First-principles data

r²SCAN predicts that Mg3NiGe2O8 (space group P-3m1) has a maximum site-projected spin moment of 1.740 μB. HSE06@PBE predicts that β-Li3PO4 (ε_[001] = +2.4%, uniaxial) has a calculated VBM–CBM gap of 7.6 eV. Experimentally, unstrained Li3PO4 (γ, Pnma) has a band gap of 8.0 eV (single crystal). GGA-PBE predicts that Cu2SiO3 (space group Cmc2_1) has a lowest ω_opt(Γ) (< 0 if imaginary) of 65.23 cm-1. GGA-PBEsol predicts that Sn2CSiO8 (space group C2) (remark: doubtful: it includes the strain energy of another functional's geometry) has an E_form of -1.6 eV atom⁻¹. AM05 gives Cr3Si-type Nb3Pt a near-Fermi-level density of states (DOS, window half-width ≈ 0.2 eV) of 1.208 states/eV per atom. GGA-PBEsol predicts that GaAlO3 (space group Cm) (ε_[001] = -1.5%, uniaxial) has a maximum first-shell bond length around gallium of 2.043 angstrom and a mean transverse strain ε_trans of 0.500 %. PBE0@PBE predicts that WO3 (space group Pm-3m) (remark: doubtful: the k-mesh, or the interpolation on it, may be too coarse) has a calculated VBM–CBM gap of 2.8 eV. Measurements on WO3 (P21/c) find a band gap of 2.6 eV (bulk). GGA-PBEsol predicts that hexagonal ZnSe has a hole effective mass (harmonic mean over directions) of 0.242 m0. Experimentally, ZnSe (phase not stated) has a hole mass of 0.6 m_e (300 K, zincblende and wurtzite not distinguished). HSE06@PBE gives KNaF2 (space group R-3m) (+4.5% shear strain between [11-20] and [0001]) a calculated VBM–CBM gap of 8.3 eV. GGA-PBEsol gives LiAuCuTl (space group F-43m) (with the lattice vectors of LiAuCuAl) a calculated VBM–CBM gap of 0.0 eV. GGA-PBEsol gives Au2AgSn (space group Fm-3m) a ρ of 13.81 g/cm^3, a mean nearest-neighbour (NN) spacing of 2.894 angstrom, a length of lattice vector a of 6.683 angstrom and an Ag-site bond length averaged over the 8 nearest neighbours of 2.894 angstrom. GFN1-xTB (tight binding) gives SnSi5C6 (space group C2) (+1.6% biaxial strain in the (100) plane) (remark: doubtful) an effective mass of electrons of 0.44 m0.